We ran r2SCAN on the Fe5Ni3(221) surface (space group Cmmm, no. 65) and found that its adsorption energy of O by r2SCAN is -0.97 eV.
When the (110) surface of MnGe (space group P213) is calculated with r2SCAN, the adsorption energy of O by r2SCAN is -0.32 eV, the adsorption energy of N by r2SCAN is -0.51 eV and the adsorption energy of N less that of O by r2SCAN is -0.192 eV.
When the (0001) surface of WAl5 (space group P6322) (slab: large) is calculated with r2SCAN, the adsorption energy of O by r2SCAN is -2.133 eV.
When the Fe3Co2(01-15) surface (space group R-3m, no. 166) is calculated with r2SCAN, the adsorption energy of O by r2SCAN is -0.991 eV.
When ZrNb2C3 (space group Immm, no. 71) is calculated with r2SCAN (remark: +0.21 eV on another face), the adsorption energy of O by r2SCAN is -0.051 eV.
When the Y7Rh3(10-10) surface (space group P63mc, no. 186) is calculated with r2SCAN, the adsorption energy of O by r2SCAN is -3.43 eV, the adsorption energy of C by r2SCAN is 1.06 eV and the adsorption energy of C less that of O by r2SCAN is 4.486 eV.
When the (40-1) surface of BaPd3Bi2 (space group C2/m) (slab: large) is calculated with r2SCAN, the adsorption energy of O by r2SCAN is -0.797 eV.
When the (131) surface of PrNiGe2 (space group Cmcm) is calculated with r2SCAN, the adsorption energy of O by r2SCAN is -1.02 eV, the adsorption energy of C by r2SCAN is 2.94 eV and the adsorption energy of C less that of O by r2SCAN is 3.96 eV.
We ran r2SCAN on TaAl (space group Cmmm) and found that its adsorption energy of O by r2SCAN is -2.398 eV.
When the La3Cu4Ge4(107) surface (space group Immm, no. 71) is calculated with r2SCAN, the adsorption energy of O by r2SCAN is -2.311 eV.
We ran r2SCAN on the ScCo2Ni2InSn2(100) surface (space group P-4m2, no. 115) (slab: large) and found that its adsorption energy of O by r2SCAN is -2.20 eV.
We ran r2SCAN on the Fe7Ge3(11-2) surface (space group C2/m, no. 12) (slab: large) and found that its adsorption energy of O by r2SCAN is -0.64 eV.
We ran r2SCAN on the ordered Hf0.75Zr0.25C(100) surface (space group Pm-3m, no. 221) (slab: large) and found that its adsorption energy of O by r2SCAN is -0.169 eV.
We ran r2SCAN on the (211) surface of Mo2Co (space group I4/mcm) and found that its adsorption energy of O by r2SCAN is -2.17 eV, its adsorption energy of C by r2SCAN is 0.45 eV and its adsorption energy of C less that of O by r2SCAN is 2.62 eV.
We ran r2SCAN on the skutterudite RhSb3(100) surface and found that its adsorption energy of O by r2SCAN is 0.76 eV.
We ran r2SCAN on the Sc2MgHf(101) surface (space group Pmmn, no. 59) (slab: large) and found that its adsorption energy of O by r2SCAN is -3.77 eV.
When the (01-18) surface of Zr3NbC4 (space group R-3m) (slab: large) is calculated with r2SCAN, the adsorption energy of O by r2SCAN is -0.27 eV.
We ran r2SCAN on the (010) surface of Mn2Co3Si (space group Cmmm) and found that its adsorption energy of O by r2SCAN is -0.874 eV.
We ran r2SCAN on the Ca5Rh2(100) surface (space group C2/c, no. 15) and found that its adsorption energy of O by r2SCAN is -2.31 eV.
We ran r2SCAN on the La3Ni3Sn4(110) surface (space group I-43d, no. 220) and found that its adsorption energy of O by r2SCAN is -1.94 eV, its adsorption energy of C by r2SCAN is 2.38 eV and its adsorption energy of C less that of O by r2SCAN is 4.32 eV.
We ran r2SCAN on the Mn5Fe2(010) surface (space group C2/c, no. 15) and found that its adsorption energy of O by r2SCAN is -1.50 eV, its adsorption energy of C by r2SCAN is 1.57 eV and its adsorption energy of C less that of O by r2SCAN is 3.07 eV.
We ran r2SCAN on the Mn2B3(131) surface (space group Cmcm, no. 63) and found that its adsorption energy of O by r2SCAN is -0.99 eV.
When the LiCo3Ga4(001) surface (space group Pmmm, no. 47) is calculated with r2SCAN, the adsorption energy of O by r2SCAN is -1.574 eV.
We ran r2SCAN on the MgNb2Ru3(11-20) surface (space group P-3m1, no. 164) (slab: large) and found that its adsorption energy of O by r2SCAN is -1.851 eV.